formula  space group  case  functional  remark  result
SiO₂/Si(111) stack (structure 2)  -  O atom (bonded to 3 Si at 1.75 to 1.89 Å; 1.8 Å from the defect's centre; 1.4 Å into the amorphous SiO2 from the interface) at a Si dangling bond (backed by three O) (charge +1; 1.0 Å into the amorphous SiO2 from the interface) in a stack  r2SCAN ΔSCF on HSE06 geometries  atoms' shifts narrowly missed their lab check; one small model of the interface  XPS binding-energy shift of O 1s from the same atom's defect-free value 2.37 eV
α-cristobalite SiO₂ (101) with silanol number αOH = 4.9 nm⁻² (single silanols)  -  O atom (bonded to C and Ti; one of 4 alike) of intact adsorbed Ti(OEt)4, 0.61 nm⁻² coverage  PBEsol ΔSCF on r2SCAN+rVV10 geometries  not checked against measurements  core-level O 1s binding-energy shift (relative to O bonded to C and Ti in gaseous Ti(OEt)4) 0.05 eV
gallium(III) phosphide  -  Mg–O defect pair (Mg_Ga–O_P), charge -2, atom: O with 2 Ga at 1.90 Å and 1 Mg at 1.98 Å, part of the defect  PBEsol ΔSCF on r2SCAN geometries  such values missed their lab check; one k-point can split like atoms by about 0.3 eV  O 1s binding energy minus that of oxygen substituting for phosphorus in charge state +1 -1.59 eV
amorphous 2:3:1 indium-gallium-zinc oxide  -  O atom (neighbours Ga at 1.84 Å (which has 4 O), Ga at 1.91 Å (5 O), In at 2.37 Å (5 O), In at 2.39 Å (6 O); 3.91 Å from the defect) at an O vacancy holding one H (charge -1; as H on metal; the missing O was bonded to 2 In, 1 Ga and 1 Zn; nearest metals In at 1.7 Å, Zn at 2.2 Å, Ga at 2.3 Å, In at 3.1 Å and Ga at 3.4 Å)  r2SCAN ΔSCF  not checked against measurements; a learned potential made the glass; it may ionize in a larger cell; metals trap two of the electrons, and in HSE06 such forms are almost never as stable as charge +1; without the cell's charged background, about 0.2 eV higher per unit of positive charge  core-electron binding energy shift ΔCEBE of O 1s from the O mean in the defect-free film 0.35 eV
alpha-Al2O3  R-3c  Y on Al's site next to a vacancy of O, charge +2, atom: O with 3 Al at 1.78 to 1.94 Å and 1 Y at 2.18 Å, 1.8 Å from the defect  r2SCAN ΔSCF  such values missed their lab check  EB(O 1s) − EB(O 1s, perfect crystal) 0.79 eV; initial-state component of the oxygen 1s XPS chemical shift, referenced to the defect-free host 0.78 eV; screening contribution to the O 1s binding-energy shift with respect to the pristine crystal 0.01 eV
orthorhombic Hf₀.₅Zr₀.₅O₂ film between (001)-oriented tungsten electrodes, with 6.0 extra oxygen atoms per square nanometer  -  O atom (bonded to 1 W at 2.03 Å and 2 Zr at 2.12 to 2.15 Å; 3.1 Å from the defect's centre; 2.2 Å into the orthorhombic Hf0.5Zr0.5O2 from the electrode's outer plane that the polarization points towards) at N on O's site (in the electrode's outer plane that the polarization points towards) in a stack  PBEsol ΔSCF on r2SCAN geometries  atoms' shifts narrowly missed their lab check; one small model of the interface; the stack has a lower, rebuilt form; includes a wider rearrangement of the stack; atoms move off their sites  XPS binding-energy shift of O 1s from the same atom's defect-free value 0.60 eV; initial-state component of the O 1s CLS vs. the same atom in the defect-free cell 0.65 eV; ΔEB^final(O 1s), screening term only, vs. the same atom without the defect -0.05 eV
β-Ga2O3  C2/m  Zr on Ga's site next to interstitial O, charge +1, on the Ga site with 6 O at 1.94 to 2.07 Å and the O site with 3 Ga at 1.84 to 1.94 Å, atom: O with 1 O at 1.53 Å, 1 Ga at 2.05 Å and 1 Zr at 2.12 Å, part of the defect  HSE06 ΔSCF on r2SCAN geometries  such values missed their lab check  O 1s XPS chemical shift vs. the mean of all oxygen sites in the defect-free crystal 2.21 eV
A-lanthanum(III) oxide  -  Al–vacancy defect pair (Al_La–V_La), charge -3, atom: O with 1 Al at 1.78 Å and 3 La at 2.45 to 3.06 Å, 1.8 Å from the defect  r2SCAN ΔSCF  such values missed their lab check  O 1s core-level shift relative to the same site in the perfect crystal -0.14 eV; O 1s XPS chemical shift vs. the mean of all oxygen sites in the defect-free crystal 0.00 eV; O 1s initial-state CLS vs. the equivalent site in defect-free bulk -0.51 eV; core-hole screening component of the oxygen 1s XPS chemical shift vs. the same crystallographic site in the defect-free crystal 0.37 eV
uncovered (100) face of Si₀.₅Ge₀.₅, reconstructed into asymmetric dimers with primitive (2×2) periodicity  -  O atom (bonded to 2 H, and to Si of the surface) of intact adsorbed H2O, 0.82 nm⁻² coverage  r2SCAN ΔSCF on r2SCAN+rVV10 geometries  not checked against measurements; one random arrangement of the alloy  O 1s XPS peak shift in binding energy, referenced to O with 2 bonded H neighbours in H₂O vapour 0.00 eV; O 1s binding-energy shift excluding final-state relaxation, relative to O coordinated to 2 H in gaseous H₂O 3.67 eV; final-state relaxation contribution to the O 1s chemical shift from oxygen bonded to 2 hydrogen atoms in the free H₂O molecule -3.67 eV
a-In-Ga-O (cation ratio In:Ga = 3:1)  -  O atom (of a hydroxyl; neighbours In at 2.16 Å (which has 5 O), In at 2.36 Å (7 O), In at 2.47 Å (6 O); H at 0.979 Å; 0.98 Å from the defect) at interstitial H (charge +1; as a hydroxyl; nearest metals In at 2.7 Å, In at 2.7 Å, In at 2.8 Å, In at 2.9 Å and In at 3.0 Å)  HSE06 ΔSCF on r2SCAN geometries  a learned potential made the glass; includes a lasting rearrangement of the glass; without the cell's charged background, about 0.2 eV higher per unit of positive charge  core-electron binding energy shift ΔCEBE of O 1s from the O mean in the defect-free film 1.32 eV
a-In-Ga-O (cation ratio In:Ga = 2:1)  -  O atom (of a hydroxyl; neighbours In at 2.19 Å (which has 6 O), In at 2.23 Å (6 O), Ga at 2.24 Å (6 O); H at 0.981 Å; 0.98 Å from the defect) at interstitial H (charge -1; as a hydroxyl; nearest metals Ga at 2.6 Å, In at 2.7 Å, In at 2.7 Å, In at 2.8 Å and Ga at 3.0 Å)  r2SCAN ΔSCF  a learned potential made the glass; it may ionize in a larger cell; metals trap two of the electrons, and in HSE06 such forms are almost never as stable as charge +1; without the cell's charged background, about 0.2 eV higher per unit of positive charge  core-electron binding energy shift ΔCEBE of O 1s from the O mean in the defect-free film 1.62 eV
a-Ga-Zn-O (cation ratio Ga:Zn = 1:2)  -  O atom (neighbours Zn at 1.90 Å (which has 4 O), Zn at 1.96 Å (4 O), Zn at 2.03 Å (3 O), Zn at 2.20 Å (4 O); 2.67 Å from the defect) at an O vacancy with one H 2.8 Å away (charge -1; as H on metal; the missing O was bonded to 3 Ga; the metals nearest to the vacant site are Ga at 1.5 Å, Ga at 1.6 Å, Ga at 2.5 Å, Zn at 3.3 Å and Zn at 3.7 Å)  LAK ΔSCF on r2SCAN geometries  not checked against measurements; a learned potential made the glass; metals trap two of the electrons, and in HSE06 such forms are almost never as stable as charge +1; without the cell's charged background, about 0.2 eV higher per unit of positive charge  core-electron binding energy shift ΔCEBE of O 1s from the O mean in the defect-free film -0.49 eV
monoclinic HfO2(001) on amorphous SiO2  -  O atom (bonded to 2 Si at 1.57 to 1.76 Å with an angle of 133°; 2.3 Å from the defect's centre; 5.0 Å into the amorphous SiO2 from the interface) at interstitial H (charge -1; 4.7 Å into the amorphous SiO2 from the interface) in a stack  PBEsol ΔSCF on HSE06 geometries  atoms' shifts narrowly missed their lab check; one small model of the interface; includes this model's interface dipole  O 1s XPS chemical shift from the mean line inside the monoclinic HfO₂ layer of the defect-free stack -0.83 eV; initial-state component of the O 1s CLS vs. the mean line in the interior of pristine m-HfO₂ -2.27 eV; final-state binding-energy shift ΔE_final of O 1s w.r.t. the interior average of pristine monoclinic-phase HfO₂ 1.44 eV
TiN(001)/monoclinic ZrO₂(010)/TiN(001) capacitor with excess oxygen (5.5 atoms/nm²)  -  O atom (bonded to 1 Al at 1.71 Å and 2 Zr at 1.99 to 2.74 Å; bonded to the added Al; 2.1 Å into the monoclinic ZrO2(010) from the electrode's outer plane) at Al on Ti's site (1.0 Å outside the electrode's outer plane) in a stack  LAK ΔSCF on r2SCAN geometries  atoms' shifts narrowly missed their lab check; one small model of the interface; atoms move off their sites; the shift's zero is unsure by a few tenths of an eV  ΔEB(O 1s) with respect to the mean EB 3 to 5.5 Å from the metal in monoclinic ZrO₂(010) without the defect -0.07 eV
monoclinic HfO2(010) between TiN(001) electrodes  -  O atom (bonded to 1 Si at 1.68 Å and 2 Hf at 2.15 to 2.31 Å; bonded to the added Si; 2.1 Å into the monoclinic HfO2(010) from the electrode's outer plane) at Si on Ti's site (0.5 Å outside the electrode's outer plane) in a stack  PBEsol ΔSCF on r2SCAN geometries  atoms' shifts narrowly missed their lab check; one small model of the interface; the stack has a lower, rebuilt form; the shift's zero is unsure by a few tenths of an eV  ΔEB(O 1s) with respect to the mean EB 3 to 5.5 Å from the metal in monoclinic HfO₂(010) without the defect 0.04 eV; initial-state contribution to the O 1s core-level shift relative to the average line 3 to 5.5 Å from the metal in defect-free monoclinic HfO₂(010) -0.13 eV; core-hole screening contribution to the O 1s BE shift, referenced to the average over sites 3–5.5 Å from the metal in defect-free m-HfO₂(010) 0.17 eV
polar-face SiO₂/4H-SiC interface model 3  -  O atom (bonded to 2 Si at 1.64 to 1.66 Å with an angle of 135°; 2.6 Å from the defect's centre; 1.7 Å into the amorphous SiO2 from the interface at the C face (000-1) of 4H-SiC) at an O vacancy (charge 0; 1.7 Å into the amorphous SiO2 from the interface at the C face (000-1) of 4H-SiC) in a stack  PBEsol ΔSCF on HSE06 geometries  atoms' shifts narrowly missed their lab check; one small model of the interface  ΔBE(O 1s) vs. the interior mean of defect-free amorphous SiO₂ -0.77 eV; initial-state contribution to the O 1s core-level shift relative to the mean line position inside defect-free amorphous SiO₂ 0.05 eV; core-hole relaxation contribution to the O 1s chemical shift vs. the defect-free a-SiO₂ interior average -0.82 eV
amorphous In-Ga-Zn oxide (In:Ga:Zn = 1:2:1)  -  O atom (neighbours Ga at 1.85 Å (which has 4 O), Ga at 1.92 Å (5 O), In at 2.06 Å (4 O)), defect-free, quenched sample 6  r2SCAN ΔSCF  not checked against measurements; a learned potential made the glass  core-electron binding energy shift ΔCEBE of O 1s from the O mean in the defect-free film 0.04 eV
monoclinic zirconium oxide  P2₁/c, No. 14  Y–Y defect pair (Y_Zr–Y_Zr), charge 0, atom: O with 1 O at 1.49 Å, 2 Zr at 2.24 to 2.26 Å and 1 Y at 2.34 Å, 2.3 Å from the defect  r2SCAN ΔSCF  such values missed their lab check  O 1s core-level shift relative to the same site in the perfect crystal 2.81 eV; O 1s XPS chemical shift vs. the mean of all oxygen sites in the defect-free crystal 2.58 eV; O 1s initial-state CLS vs. the equivalent site in defect-free bulk 2.62 eV; core-hole screening component of the oxygen 1s XPS chemical shift vs. the same crystallographic site in the defect-free crystal 0.19 eV
hydroxyl-covered m-HfO₂(1̄11) with terminal OH at 2.3/nm², bridging OH at 2.3/nm² and H₂O at 2.3/nm²  -  O atom (bonded to Ru, and to Hf of the surface) of intact adsorbed RuO4, 0.76 nm⁻² coverage  HSE06 ΔSCF on r2SCAN+rVV10 geometries  not checked against measurements; a bond of the surface opens; less sure, as electrons probably drifted into a level that the hole pulls down  O 1s binding energy shift relative to O bonded to Ru in gas-phase RuO₄ -4.02 eV
a-Ga-Zn-O (cation ratio Ga:Zn = 2:1)  -  O atom (neighbours Ga at 1.86 Å (which has 4 O), Zn at 1.95 Å (3 O), Zn at 2.10 Å (4 O), Zn at 2.13 Å (4 O); 2.48 Å from the defect) at an O vacancy holding one H (charge +1; as H on metal; the missing O was bonded to 2 Ga and 1 Zn; nearest metals Zn at 1.9 Å, Ga at 2.0 Å, Ga at 2.5 Å, Ga at 3.1 Å and Ga at 3.2 Å)  r2SCAN ΔSCF  not checked against measurements; a learned potential made the glass; without the cell's charged background, about 0.2 eV higher per unit of positive charge  core-electron binding energy shift ΔCEBE of O 1s from the O mean in the defect-free film 0.55 eV
amorphous 1:3:2 indium-gallium-zinc oxide  -  O atom (neighbours Ga at 1.91 Å (which has 4 O), Ga at 2.02 Å (5 O), Zn at 2.24 Å (4 O), In at 2.26 Å (6 O); 2.18 Å from the defect) at an O vacancy holding one H (charge +1; as H on metal; the missing O was bonded to 2 Ga and 2 Zn; nearest metals Zn at 1.7 Å, Ga at 1.9 Å, Ga at 2.3 Å, Zn at 2.4 Å and Ga at 3.4 Å)  r2SCAN ΔSCF  not checked against measurements; a learned potential made the glass; without the cell's charged background, about 0.2 eV higher per unit of positive charge  core-electron binding energy shift ΔCEBE of O 1s from the O mean in the defect-free film -0.23 eV
pristine β-Si₃N₄(0001)  -  O atom (in C5MoO5; bonded to C, and to Si of the surface; O-C 1.35 Å, O-surface Si 1.66 Å) of reacted Mo(CO)6 (split into C5MoO5 (on N and Si) and CO (on N and Si)), 0.67 nm⁻² coverage  HSE06 ΔSCF on r2SCAN+rVV10 geometries  not checked against measurements; the surface is metastable, as it has a lower form; other products may be lower  ΔEB(O 1s) vs. O bonded to C in gas-phase molybdenum hexacarbonyl -1.60 eV
amorphous In-Zn oxide (In:Zn = 1:1)  -  O atom (neighbours In at 2.12 Å (which has 6 O), In at 2.18 Å (6 O), In at 2.27 Å (6 O), In at 2.45 Å (6 O)), defect-free, quenched sample 5  HSE06 ΔSCF on r2SCAN geometries  not checked against measurements; a learned potential made the glass  core-electron binding energy shift ΔCEBE of O 1s from the O mean in the defect-free film 0.13 eV
amorphous 2:1:1 indium-gallium-zinc oxide  -  O atom (neighbours Ga at 1.91 Å (which has 5 O), Ga at 2.02 Å (4 O), In at 2.12 Å (6 O), In at 2.43 Å (7 O); 2.51 Å from the defect) at an O vacancy with one H 2.1 Å away (charge -1; as H on metal; the missing O was bonded to 2 Ga and 1 Zn; the metals nearest to the vacant site are Ga at 1.6 Å, Zn at 1.9 Å, Ga at 1.9 Å, Ga at 2.7 Å and Zn at 3.4 Å)  HSE06 ΔSCF on r2SCAN geometries  not checked against measurements; a learned potential made the glass; it may ionize in a larger cell; metals trap two of the electrons, and in HSE06 such forms are almost never as stable as charge +1; without the cell's charged background, about 0.2 eV higher per unit of positive charge  core-electron binding energy shift ΔCEBE of O 1s from the O mean in the defect-free film 0.06 eV